{"formula": "Ir₂Mg₃Si₂Zn", "sg": "P3m1", "xc": "GGA-PBEsol", "electronic DOS in a window of about ±0.4 eV centered on the Fermi energy [states/eV per atom]": 0.251}
{"formula": "GaInPSb", "sg": "P4̄m2", "case": "Si at the Sb position (next to 4 Ga), on 1 of 8 sublattice sites", "xc": "r²SCAN", "remark": "doubtful", "total magnetization of the cell [μ_B]": 0.255, "highest spin moment of any atom [μ_B]": 0.028}
{"formula": "wurtz-stannite Cu₂MnS₄Si", "case": "Sb at the S position (site 2 of 3), on 1 of 16 sublattice sites", "xc": "r²SCAN", "lattice parameter along the a axis [Å]": 7.556, "lattice parameter b [Å]": 6.370, "lattice parameter c [Å]": 6.244, "doped-site bond distance d_avg, averaged over the 4 nearest neighbours [Å]": 2.527, "ΔV_atom/V_atom [%]": 2.090}
{"formula": "Al₂NiSr", "sg": "Cmcm", "xc": "HSE", "remark": "doubtful: it includes the strain energy of another functional's geometry", "formation energy from the elements [eV per atom]": -0.45}
{"formula": "LaTaN2O", "sg": "P21/m", "case": "(010) surface, 7.8 Å film", "xc": "HSE", "surface energy σ [J m⁻²]": 0.98}
{"formula": "LaNiRhSn₂", "sg": "P4/nmm", "case": "neutral antisite Rh on the Ni sublattice, 30-atom simulation cell, with respect to the elemental phases", "xc": "r²SCAN+rVV10", "remark": "doubtful: it includes the strain energy of another functional's geometry", "E_f [eV]": -0.54}
{"formula": "S₆Sn₂Zr", "sg": "P3̄1m", "case": "As at the S position, on 1 of 18 sublattice sites", "xc": "r²SCAN+D3(BJ)", "substitutional energy [eV]": 2.19}
{"formula": "Au₂InSb", "sg": "Pmmn", "case": "(100) facet, 6.6 Å thick", "xc": "GGA-PBEsol", "electronic DOS in a window of about ±0.2 eV centered on the Fermi energy [states/eV per atom]": 0.343}
{"formula": "C₃NbTa₃V₂", "sg": "Cm", "case": "neutral vanadium self-interstitial, 27-atom simulation cell, with respect to the elemental phases", "xc": "rev-vdW-DF2", "remark": "doubtful: it includes the strain energy of another functional's geometry", "E_f [eV]": 3.96}
{"formula": "BaBiLi", "sg": "P4/nmm", "case": "(100) facet, 10.0 Å thick", "xc": "GGA-PBEsol", "surface energy σ [J m⁻²]": 0.64}
{"formula": "TaGa2Al", "sg": "I4/mmm", "xc": "HSE03", "electronic DOS in a window of about ±0.2 eV centered on the Fermi energy [states/eV per atom]": 0.132}
{"formula": "CuGaLaPd", "sg": "R3m", "case": "(112̄0) facet, 4.3 Å thick", "xc": "GGA-PBEsol", "electronic DOS in a window of about ±0.2 eV centered on the Fermi energy [states/eV per atom]": 0.901}
{"formula": "BRu", "sg": "I4₁md", "case": "(100) facet, 8.5 Å thick", "xc": "r²SCAN", "surface energy σ [J m⁻²]": 3.23}
{"formula": "ordered Ta₀.₆Nb₀.₄C", "sg": "Immm", "xc": "SevenNet-0 (machine-learned potential)", "atomic volume [Å3/atom]": 11.3}
{"formula": "Ba₃CuIn", "sg": "C2/m", "case": "neutral Ba monovacancy (4-fold site), 30-atom simulation cell, with respect to the elemental phases", "xc": "r²SCAN", "remark": "doubtful: a reported test of magnetic order or of stability may not show what is said of it", "E_f [eV]": 1.16}
{"formula": "CoGe₂Nb", "sg": "P4/nmm", "case": "neutral Ge self-interstitial, cell size N_atoms = 32", "xc": "HSE", "electronic DOS in a window of about ±0.4 eV centered on the Fermi energy [states/eV per atom]": 0.368}
{"formula": "Cu₂Pt₉Ti", "sg": "P4/mmm", "case": "neutral Pt monovacancy (site 3 of 4), 48-atom simulation cell, with respect to the elemental phases", "xc": "r²SCAN+SOC", "remark": "doubtful: it includes the strain energy of another functional's geometry", "E_f [eV]": 1.47}
{"formula": "FeO₆Sb₂", "sg": "P4₂/mnm", "case": "(100) facet, 9.4 Å thick", "xc": "GGA-PBEsol", "remark": "doubtful", "spin polarization around the Fermi energy [%]": -57.23}
{"formula": "Ge₃La₂Pt₂", "sg": "P2₁/m", "case": "K at the La position (9-fold site), on 1 of 8 sublattice sites", "xc": "GGA-PBEsol", "electronic DOS in a window of about ±0.4 eV centered on the Fermi energy [states/eV per atom]": 0.406}
{"formula": "NbZn₃Zr₄", "sg": "P4/mmm", "case": "vanadium at the Nb position, on 1 of 4 sublattice sites", "xc": "MACE-MPA-0 (machine-learned potential)", "substitutional energy [eV]": 0.12}
{"formula": "CaMgP", "sg": "I4/mmm", "case": "(100) facet, 4.1 Å thick", "xc": "r²SCAN", "E_vac − E_CBM [eV]": 2.50}
{"formula": "NbS", "sg": "P3m1", "case": "In at the Nb position, on 1 of 18 sublattice sites", "xc": "AM05", "remark": "doubtful: it includes the strain energy of another functional's geometry", "substitutional energy [eV]": 3.21}
{"formula": "AgIn₈", "sg": "I4/mmm", "case": "(100) facet, 9.8 Å thick", "xc": "r²SCAN", "WF [eV]": 3.96}
{"formula": "BaCaO₈Y₄", "sg": "F4̄3m", "xc": "r²SCAN", "transverse wave speed cT in a polycrystalline solid [km s⁻¹]": 2.911, "θD^el [K]": 380.7}
{"formula": "NiRuW₂", "case": "(100) surface slab, t_film ≈ 8 Å, surface ∥ parent {110}_tet, Ir replacing the outermost Ni", "xc": "BLYP", "electronic DOS in a window of about ±0.2 eV centered on the Fermi energy [states/eV per atom]": 1.018}
{"formula": "Zr3GeN", "sg": "Cmcm", "case": "Hf substituting for Zr (14-fold site), 1 in 18", "xc": "HSE", "substitutional energy [eV]": 0.16}
{"formula": "L12-ordered CrPt₃", "case": "Al at the Cr position, on 1 of 8 sublattice sites", "xc": "r²SCAN", "electronic DOS in a window of about ±0.4 eV centered on the Fermi energy [states/eV per atom]": 1.048, "spin polarization around the Fermi energy [%]": 46.30, "total magnetization of the cell [μ_B]": 21.35, "highest spin moment of any atom [μ_B]": 3.240}
{"formula": "CsK2RhO2", "sg": "I4/mmm", "case": "neutral K vacancy, 30-atom cell", "xc": "r²SCAN", "total magnetization of the cell [μ_B]": 9, "highest spin moment of any atom [μ_B]": 1.073}
{"formula": "CoPd", "case": "(101̄0) surface slab, roughly 9 Å in thickness, a {211} face of the cubic parent, outermost palladium substituted with platinum", "xc": "TM", "WF [eV]": 5.02}
{"formula": "C₅Nb₂TaV₂", "sg": "C2/m", "case": "neutral vanadium monovacancy, 30-atom simulation cell, with respect to the elemental phases", "xc": "r²SCAN", "E_f [eV]": 4.28}
{"formula": "Mo₂Ta₅", "case": "(0001) surface slab, around 13 Å thick, {111} surface in the parent cubic setting", "xc": "HSE", "WF [eV]": 3.61}
{"formula": "Pt5Zn2Al", "sg": "Pbam", "case": "(100) surface, 8.1 Å film", "xc": "r²SCAN", "average nearest-neighbour interatomic distance [Å]": 2.552, "film thickness t from the outermost nuclear positions [Å]": 7.037, "smallest interatomic separation [Å]": 2.456}